RhPd4Zn5 (101) surface (P4/mmm), thickness t = 11.9 Å by HSE06 -> computed bandgap 0.00 eV
Sc2Zr2N3 (C2/m), (001) surface, 10.9 Å film by PBEsol -> surface energy 2.16 J m⁻²
Sr2NbO4 (I4/mmm) by r²SCAN+D3(BJ) -> density of states within about 0.4 eV of the Fermi energy 0.356 states/eV per atom
Fr5CuO2Po (P4/mmm), Cl substituting for Po, 1 in 4 by HSE06 -> computed largest gap near E_F 0.938 eV, total spin moment m_s of the cell 1 μ_B, maximum spin magnetic moment on a single atom 0.052 μ_B
Hf2S (P63/mmc), fluorine atom occupying a sulfur lattice site (F_{S}), substituted fraction x = 1/8 by optB88-vdW -> density of states within about 0.4 eV of the Fermi energy 0.557 states/eV per atom
Ga3AlN2P2 (11-20) surface (R3m), thickness t = 8.8 Å by r2SCAN -> valence band maximum below the vacuum level 5.26 eV
HfZr2Tl6Ga3 (Fmmm) by vdW-DF3-opt2 (remark: doubtful: it includes the strain energy of another functional's geometry) -> E_f -0.02 eV atom⁻¹
Fe4Co8InGa3 (Pm-3m) by PET-OMat-S (machine-learned potential) -> E_f -0.14 eV atom⁻¹
Ra2ZrO4 (I4/mmm) by optB86b-vdW -> computed largest gap near E_F 3.040 eV, computed energy separation between the highest filled and lowest empty states 3.040 eV
WRh (110) surface (P4/mmm), thickness t = 11.6 Å by LDA (remark: doubtful: it includes the strain energy of another functional's geometry) -> surface energy 3.56 J m⁻²
Y8Sb3Te4S (R-3m), Ge substituting for Sb, 1 in 6 by MS0 (remark: doubtful: it includes the strain energy of another functional's geometry) -> energy of substitution -0.06 eV
MgNiZn11 (P-1) by PBEsol -> density of states within about 0.4 eV of the Fermi energy 0.316 states/eV per atom
W2S3Te (P2/m), sheet, 2 layers by r²SCAN+D3(BJ)-ATM+SOC -> cleavage energy E_cl 0.34 J m⁻²
In2Ga4Te5Se, free-standing 2D crystal by EV93 (remark: doubtful) -> valence band maximum below the vacuum level 4.82 eV
HfGeSi2O8 (Cmm2) by SevenNet-0 (machine-learned potential) -> K_0 240 GPa
Sc12TiAl3 (P4/mmm), tantalum atom occupying a scandium lattice site (Ta_{Sc}) (site 1 of 5), substituted fraction x = 1/24 by SG4 -> energy of substitution 0.36 eV
KCuS (001) surface (Pnma), thickness t = 6.2 Å by PBEsol -> CBM depth below vacuum 1.41 eV
HfCo4Ge6 (I-42m), (001) surface, 12.8 Å film by HISS -> work function Φ 5.27 eV
Ru2Rh2NiAl5 (P4mm), (110) surface, 8.4 Å film by GAM (remark: doubtful: it includes the strain energy of another functional's geometry) -> surface energy 2.50 J m⁻²
Cs2TaBrI5 (I4mm) by r2SCAN -> unit cell dimension a 8.245 Å, c-axis lattice parameter 11.37 Å
Ti4VC2N3 (R3m), S substituting for N (site 3 of 3), 1 in 12 by LDA (remark: doubtful: it includes the strain energy of another functional's geometry) -> energy of substitution 2.17 eV
InGaAsSb (010) surface (Cm), thickness t = 4.3 Å by LDA -> valence band maximum below the vacuum level 5.14 eV
In2Te5(II), free-standing 2D crystal, 3 monolayers by rVV10 -> CBM effective mass 0.24 m_0
Fe4Rh5Zn (P4/mmm) by r2SCAN -> unit cell dimension a 2.995 Å, c-axis lattice parameter 14.93 Å, calculated density 9.964 g cm⁻³, mean NN distance 2.574 Å, separation of the closest pair of atoms 2.546 Å
MgCd2Hg2Te5 (010) surface (Imm2), thickness t = 9.2 Å by HSE06 -> CBM depth below vacuum 3.85 eV
Sn2ZnO3 (Pmmn), free-standing 2D crystal, 2 monolayers by LDA -> valence band maximum below the vacuum level 4.70 eV
Ti2SiN (P63/mmc), tin atom occupying a silicon lattice site (Sn_{Si}), substituted fraction x = 1/8 by PBEsol -> energy of substitution 0.94 eV
Cs2NaFeH6 (P-3m1) by optPBE-vdW (remark: doubtful: it includes the strain energy of another functional's geometry) -> E_f -0.17 eV atom⁻¹
HgZn3S3Te (Cm) by HSE06 -> computed largest gap near E_F 0.905 eV, computed energy separation between the highest filled and lowest empty states 0.905 eV
PbSn2Se2Te (11-20) surface (P3m1), thickness t = 8.6 Å by HISS+SOC (remark: doubtful: it includes the strain energy of another functional's geometry) -> surface energy 0.14 J m⁻²
TiTaC2 (P4mm), zirconium atom occupying a tantalum lattice site (Zr_{Ta}) (site 3 of 3), substituted fraction x = 1/12 by r2SCAN -> density of states within about 0.4 eV of the Fermi energy 0.268 states/eV per atom
SrLaCo (100) surface (Cmcm), thickness t = 7.8 Å by HSE06 -> computed bandgap 0.00 eV